Computed values

crystal & space group & theory & remark & result \\
\hline
HgMn3STe3 & Amm2 & r2SCAN+rVV10 & not the ground state & average volume per atom 29.9 Å3/atom \\
La$_{4}$AuAl intermetallic & P4/mmm & BEEF-vdW & - & density of states within about 0.4 eV of the Fermi energy 1.302 states/eV per atom \\